Pd3ScSn2 (Cmmm) was studied in DFT-r2SCAN, where its electric field gradient (EFG) Vzz at scandium nuclei equals 0.98 ×10²¹ V/m², its EFG asymmetry (Sc) equals 0.33, its magnitude of e²qQ/h at the Sc site equals 5.23 MHz and its highest-frequency Sc NQR line equals 1.11 MHz.
YRh4In (F-43m) was studied in DFT-r2SCAN, where its electric field gradient (EFG) Vzz at yttrium nuclei equals 0.00 ×10²¹ V/m², its electric field gradient (EFG) Vzz at rhodium nuclei equals -0.49 ×10²¹ V/m², its EFG asymmetry (Rh) equals 0.00 and its electric field gradient (EFG) Vzz at indium nuclei equals 0.00 ×10²¹ V/m².
Within DFT-r2SCAN, Ga8InMg3 (P3m1) is found to have an electric field gradient (EFG) Vzz at indium nuclei of -8.25 ×10²¹ V/m², an EFG asymmetry (In) of 0.00, a magnitude of e²qQ/h at the In site of 154 MHz and a highest-frequency In NQR line of 25.7 MHz.
Within r²SCAN+rVV10, barium titanium selenide (P63/mmc) is found to have an electric field gradient (EFG) Vzz at barium nuclei of 4.56 ×10²¹ V/m², an EFG asymmetry (Ba) of 0.00, a magnitude of e²qQ/h at the Ba site of 26.0 MHz, a highest-frequency Ba NQR line of 13.0 MHz, an electric field gradient (EFG) Vzz at titanium nuclei of -2.45 ×10²¹ V/m² and an EFG asymmetry (Ti) of 0.00.
Within DFT-r2SCAN, GaMg3Y3Zn2 (P-62m) is found to have an electric field gradient (EFG) Vzz at zinc nuclei of -0.54 ×10²¹ V/m², an EFG asymmetry (Zn) of 0.00, a magnitude of e²qQ/h at the Zn site of 1.59 MHz, a highest-frequency Zn NQR line of 0.476 MHz, an electric field gradient (EFG) Vzz at gallium nuclei of -2.77 ×10²¹ V/m² and an EFG asymmetry (Ga) of 0.00.
BaTe6Y4 (Cmcm) was studied in r²SCAN+rVV10, where its electric field gradient (EFG) Vzz at barium nuclei equals 7.77 ×10²¹ V/m², its EFG asymmetry (Ba) equals 0.33, its magnitude of e²qQ/h at the Ba site equals 44.4 MHz and its highest-frequency Ba NQR line equals 22.6 MHz.
Within DFT-r2SCAN, Ag3Cr2O8 (Cmce) is found to have an electric field gradient (EFG) Vzz at chromium nuclei of -0.79 ×10²¹ V/m², an EFG asymmetry (Cr) of 0.22, a magnitude of e²qQ/h at the Cr site of 2.87 MHz and a highest-frequency Cr NQR line of 1.45 MHz.
Ag2FeGeS4 (I-4) was studied in DFT-r2SCAN, where its electric field gradient (EFG) Vzz at sulfur nuclei equals 12.4 ×10²¹ V/m², its EFG asymmetry (S) equals 0.11, its magnitude of e²qQ/h at the S site equals 20.8 MHz and its highest-frequency S NQR line equals 10.4 MHz.
CoHf5Sn3 (P63/mcm) was studied in DFT-r2SCAN, where its electric field gradient (EFG) Vzz at cobalt nuclei equals -2.54 ×10²¹ V/m², its EFG asymmetry (Co) equals 0.00, its magnitude of e²qQ/h at the Co site equals 25.8 MHz, its highest-frequency Co NQR line equals 5.53 MHz, its electric field gradient (EFG) Vzz at tin nuclei equals -10.9 ×10²¹ V/m² and its EFG asymmetry (Sn) equals 0.85.
Within DFT-r2SCAN, MgN2Ta (I41/amd) is found to have an electric field gradient (EFG) Vzz at magnesium nuclei of 0.93 ×10²¹ V/m², an EFG asymmetry (Mg) of 0.00, a magnitude of e²qQ/h at the Mg site of 4.46 MHz, a highest-frequency Mg NQR line of 1.34 MHz, an electric field gradient (EFG) Vzz at tantalum nuclei of 9.54 ×10²¹ V/m² and an EFG asymmetry (Ta) of 0.00.
Within DFT-r2SCAN, Ir2Mg3Sr2 (C2/m) is found to have an electric field gradient (EFG) Vzz at strontium nuclei of -7.28 ×10²¹ V/m², an EFG asymmetry (Sr) of 0.63, a magnitude of e²qQ/h at the Sr site of 53.7 MHz and a highest-frequency Sr NQR line of 8.64 MHz.
FeInNb2 (P4/mmm) was studied in DFT-r2SCAN, where its electric field gradient (EFG) Vzz at indium nuclei equals -9.20 ×10²¹ V/m², its EFG asymmetry (In) equals 0.23, its magnitude of e²qQ/h at the In site equals 172 MHz and its highest-frequency In NQR line equals 28.5 MHz.
Within DFT-r2SCAN, SrRu2Sn3 (Cmcm) is found to have an electric field gradient (EFG) Vzz at strontium nuclei of -4.67 ×10²¹ V/m², an EFG asymmetry (Sr) of 0.28, a magnitude of e²qQ/h at the Sr site of 34.4 MHz, a highest-frequency Sr NQR line of 5.70 MHz, an electric field gradient (EFG) Vzz at ruthenium nuclei of 2.96 ×10²¹ V/m² and an EFG asymmetry (Ru) of 0.89.
Within DFT-r2SCAN, CaAu2 (P63/mmc) is found to have an electric field gradient (EFG) Vzz at calcium nuclei of 0.41 ×10²¹ V/m², an EFG asymmetry (Ca) of 0.00, a magnitude of e²qQ/h at the Ca site of 0.408 MHz and a highest-frequency Ca NQR line of 0.087 MHz.
Within DFT-r2SCAN, AlHfY (P4/nmm) is found to have an electric field gradient (EFG) Vzz at yttrium nuclei of -3.37 ×10²¹ V/m², an EFG asymmetry (Y) of 0.00, an electric field gradient (EFG) Vzz at hafnium nuclei of -10.7 ×10²¹ V/m², an EFG asymmetry (Hf) of 0.00, a magnitude of e²qQ/h at the Hf site of 869 MHz and a highest-frequency Hf NQR line of 186 MHz.
Within DFT-r2SCAN, Lu2O5Se2Ti2 (I4/mmm) is found to have an electric field gradient (EFG) Vzz at lutetium nuclei of 11.9 ×10²¹ V/m², an EFG asymmetry (Lu) of 0.00, a magnitude of e²qQ/h at the Lu site of 1005 MHz, a highest-frequency Lu NQR line of 215 MHz, an electric field gradient (EFG) Vzz at titanium nuclei of 2.71 ×10²¹ V/m² and an EFG asymmetry (Ti) of 0.00.
C4Fe3NaO12 (R32) was studied in r²SCAN+U, where its electric field gradient (EFG) Vzz at sodium nuclei equals -0.66 ×10²¹ V/m², its EFG asymmetry (Na) equals 0.00, its magnitude of e²qQ/h at the Na site equals 1.65 MHz, its highest-frequency Na NQR line equals 0.826 MHz, its electric field gradient (EFG) Vzz at iron nuclei equals 13.0 ×10²¹ V/m² and its EFG asymmetry (Fe) equals 0.24.
RbNa2Tl3Cl6 (C2/m) was studied in r²SCAN+rVV10, where its electric field gradient (EFG) Vzz at rubidium nuclei equals 4.37 ×10²¹ V/m², its EFG asymmetry (Rb) equals 0.91, its magnitude of e²qQ/h at the Rb site equals 14.1 MHz, its highest-frequency Rb NQR line equals 7.96 MHz, its electric field gradient (EFG) Vzz at sodium nuclei equals -0.62 ×10²¹ V/m² and its EFG asymmetry (Na) equals 0.37.
Within DFT-r2SCAN, BRu2Zn (Cmcm) is found to have an electric field gradient (EFG) Vzz at ruthenium nuclei of -9.14 ×10²¹ V/m², an EFG asymmetry (Ru) of 0.03, a magnitude of e²qQ/h at the Ru site of 102 MHz, a highest-frequency Ru NQR line of 30.5 MHz, an electric field gradient (EFG) Vzz at zinc nuclei of -0.72 ×10²¹ V/m² and an EFG asymmetry (Zn) of 0.60.
BaCdSb2 (I4/mmm) was studied in r²SCAN+rVV10, where its electric field gradient (EFG) Vzz at barium nuclei equals 0.83 ×10²¹ V/m², its EFG asymmetry (Ba) equals 0.00, its magnitude of e²qQ/h at the Ba site equals 4.72 MHz, its highest-frequency Ba NQR line equals 2.36 MHz, its electric field gradient (EFG) Vzz at cadmium nuclei equals -2.75 ×10²¹ V/m² and its EFG asymmetry (Cd) equals 0.00.
Br4Tl2Zn (P21/m) was studied in r²SCAN+rVV10, where its electric field gradient (EFG) Vzz at zinc nuclei equals -0.73 ×10²¹ V/m², its EFG asymmetry (Zn) equals 0.35, its magnitude of e²qQ/h at the Zn site equals 2.15 MHz and its highest-frequency Zn NQR line equals 0.631 MHz.
AgAlGe2Sr (I-4m2) was studied in DFT-r2SCAN, where its electric field gradient (EFG) Vzz at strontium nuclei equals 1.28 ×10²¹ V/m², its EFG asymmetry (Sr) equals 0.00, its magnitude of e²qQ/h at the Sr site equals 9.41 MHz, its highest-frequency Sr NQR line equals 1.57 MHz, its electric field gradient (EFG) Vzz at silver nuclei equals -2.82 ×10²¹ V/m² and its EFG asymmetry (Ag) equals 0.00.
Within r²SCAN+U+rVV10, Sn2VI6 (C2/m) is found to have an electric field gradient (EFG) Vzz at tin nuclei of 1.36 ×10²¹ V/m², an EFG asymmetry (Sn) of 0.44, an electric field gradient (EFG) Vzz at vanadium nuclei of -0.77 ×10²¹ V/m², an EFG asymmetry (V) of 0.57, a magnitude of e²qQ/h at the V site of 0.972 MHz and a highest-frequency V NQR line of 0.201 MHz.
Within DFT-r2SCAN, Ni2PSn (Pnma) is found to have an electric field gradient (EFG) Vzz at tin nuclei of 14.5 ×10²¹ V/m², an EFG asymmetry (Sn) of 0.69, an electric field gradient (EFG) Vzz at phosphorus nuclei of 2.72 ×10²¹ V/m² and an EFG asymmetry (P) of 0.41.